Crystal	Space group	System	Theory	Result
Si3C	Imm2	-3% isotropic strain within the (001) plane	HSE06	D(E) averaged from about 0.2 eV below to about 0.2 eV above EF 0.112 states/eV per atom; strain energy per atom 23.02 meV per atom; half-trace of the in-plane stress tensor (compression negative) -7.780 GPa
ScNiZn4	P-6m2	on the lattice of YNiZn4	SCAN	D(E) averaged from about 0.2 eV below to about 0.2 eV above EF 0.536 states/eV per atom
AgCuCaBa	Amm2	cell parameters taken from BaCaAuAg	r2SCAN	D(E) averaged from about 0.2 eV below to about 0.2 eV above EF 0.623 states/eV per atom; Fermi velocity averaged over the Fermi surface 4.530 10⁵ m/s; polarization-averaged intraband plasma energy 3.770 eV; mean ρ0 × λ over crystal directions 18.71 10⁻¹⁶ Ω m²
RuCa2N2	I4/mmm	-	r²SCAN-L	D(E) averaged from about 0.2 eV below to about 0.2 eV above EF 0.527 states/eV per atom
Cu3Ti3SiGe2	P-62m	-	optPBE-vdW	D(E) averaged from about 0.2 eV below to about 0.2 eV above EF 0.837 states/eV per atom
Pd3Ir3Ge2Si	Amm2	-	PBEsol	D(E) averaged from about 0.2 eV below to about 0.2 eV above EF 0.477 states/eV per atom
In4CuNi	P4/mmm	-	OFR2	D(E) averaged from about 0.2 eV below to about 0.2 eV above EF 0.353 states/eV per atom
Sn2ZrSe6	C2/m	-	rVV10	D(E) averaged from about 0.2 eV below to about 0.2 eV above EF 0.212 states/eV per atom; arithmetic mean of the Voigt and Reuss shear moduli 15.75 GPa; polycrystalline Young's modulus (Hill) 41.02 GPa; Hill-averaged Poisson ratio 0.302
GaInYSc	P4mm	-	WC+SOC	D(E) averaged from about 0.2 eV below to about 0.2 eV above EF 0.562 states/eV per atom; Fermi velocity averaged over the Fermi surface 3.756 10⁵ m/s
Ca3AlO	Pm-3m	-	v2-sregTM	D(E) averaged from about 0.2 eV below to about 0.2 eV above EF 0.700 states/eV per atom
Ti2HfTe6	P-31m	-1% isotropic strain within the (0001) plane	rev-vdW-DF2	D(E) averaged from about 0.2 eV below to about 0.2 eV above EF 0.483 states/eV per atom
In4NAs3	Amm2	-	r2SCAN	D(E) averaged from about 0.2 eV below to about 0.2 eV above EF 0.124 states/eV per atom